{"compound": "rhombohedral SrCaPt₃Zn", "space_group": "R3m", "system": "uniaxial strain ε = +0.75% along [11̄00]", "method": "r2SCAN meta-GGA", "remark": "without LO-TO splitting", "highest optical phonon frequency at Γ [1/cm]": 217}
{"compound": "orthorhombic Ga₂Al₃As₃Sb₂", "space_group": "Imm2", "method": "DFT (PBEsol)", "remark": "without LO-TO splitting", "highest optical phonon frequency at Γ [1/cm]": 361}
{"compound": "monoclinic Cd₃Hg₃Se₂Te₄", "space_group": "Cm", "system": "uniaxial strain ε = -1.2% along [010]", "method": "PET-MAD-S 1.6 (machine-learned potential)", "remark": "without LO-TO splitting", "highest optical phonon frequency at Γ [1/cm]": 170}
{"compound": "rhombohedral In₂Sb₂S₃Se₃", "space_group": "R3m", "method": "r2SCAN+D3(BJ)", "remark": "without LO-TO splitting", "highest optical phonon frequency at Γ [1/cm]": 278}
{"compound": "NaTlS", "space_group": "P4/nmm", "method": "vdW-DF2", "remark": "without LO-TO splitting", "highest optical phonon frequency at Γ [1/cm]": 194}
{"compound": "hexagonal Mo₂Co₃Pt", "space_group": "P6̄m2", "method": "MACE-MPA-0 (machine-learned potential)", "remark": "without LO-TO splitting", "highest optical phonon frequency at Γ [1/cm]": 188}
{"compound": "Na2In2OSe3", "space_group": "C2", "system": "on the lattice of Na2Ga2OSe3", "method": "HISS", "remark": "without LO-TO splitting", "highest optical phonon frequency at Γ [1/cm]": 600}
{"compound": "orthorhombic In₃Ga₂P₃As₂", "space_group": "Imm2", "system": "(001) in-plane biaxial strain of +1%", "method": "MACE-MPA-0+D3(BJ) (machine-learned potential)", "remark": "without LO-TO splitting", "highest optical phonon frequency at Γ [1/cm]": 335}
{"compound": "Si4S7O", "space_group": "P1", "system": "on the lattice of Ge4S7O", "method": "MACE-MPA-0 (machine-learned potential)", "remark": "without LO-TO splitting", "highest optical phonon frequency at Γ [1/cm]": 897}
{"compound": "orthorhombic HfW₂C₂", "space_group": "Immm", "system": "keeping the TiW₂C₂ lattice", "method": "SevenNet-l3i5 (machine-learned potential)", "remark": "without LO-TO splitting", "highest optical phonon frequency at Γ [1/cm]": 667}
{"compound": "monoclinic LaLuTa₂O₈", "space_group": "C2", "method": "MACE-MPA-0 (machine-learned potential)", "remark": "without LO-TO splitting", "highest optical phonon frequency at Γ [1/cm]": 785}
{"compound": "hexagonal TiPdGe", "space_group": "P6̄2m", "method": "DFT (PBEsol)", "remark": "without LO-TO splitting", "highest optical phonon frequency at Γ [1/cm]": 266}